DFT results

r²SCAN run on 3C-SiC (space group F4̄3m), substitutional N on the C site neighboring a missing Si atom (N_C–V_Si), lowest-energy configuration for each charge state (remark: the spin is unsure; not checked against measurements) finished: lowest principal value of the elastic dipole (positive if it expands the crystal) (charge 0) = -3.5 eV, middle principal value of the elastic dipole (positive if it expands the crystal) (charge 0) = -1.2 eV, highest principal value of the elastic dipole (positive if it expands the crystal) (charge 0) = 6.9 eV
DD-r2SCAN run on wurtzite AlN (space group P63mc), Li on Al's site next to S on N's site, in its lowest form at each charge (remark: not checked against measurements) finished: lowest principal value of the elastic dipole (positive if it expands the crystal) (charge -1, Fermi level at the valence band top) = 10.5 eV, middle principal value of the elastic dipole (positive if it expands the crystal) (charge -1, Fermi level at the valence band top) = 21.3 eV, highest principal value of the elastic dipole (positive if it expands the crystal) (charge -1, Fermi level at the valence band top) = 22.4 eV
DD-r2SCAN run on alpha-Al₂O₃ (space group R3̄c), substitutional N on the O site neighboring substitutional Si on the Al site (N_O–Si_Al), lowest-energy configuration for each charge state (remark: not checked against measurements) finished: lowest principal value of the elastic dipole (positive if it expands the crystal) (charge -2, Fermi level at the valence band top) = 5.9 eV, middle principal value of the elastic dipole (positive if it expands the crystal) (charge -2, Fermi level at the valence band top) = 28.2 eV, highest principal value of the elastic dipole (positive if it expands the crystal) (charge -2, Fermi level at the valence band top) = 30.4 eV
r²SCAN run on monoclinic HfO2 (space group P21/c), Sn on Hf's site next to interstitial Cu, in its lowest form at each charge (remark: not checked against measurements) finished: lowest principal value of the elastic dipole (positive if it expands the crystal) (charge +1, Fermi level at the valence band top) = 4.4 eV, middle principal value of the elastic dipole (positive if it expands the crystal) (charge +1, Fermi level at the valence band top) = 9.9 eV, highest principal value of the elastic dipole (positive if it expands the crystal) (charge +1, Fermi level at the valence band top) = 12.9 eV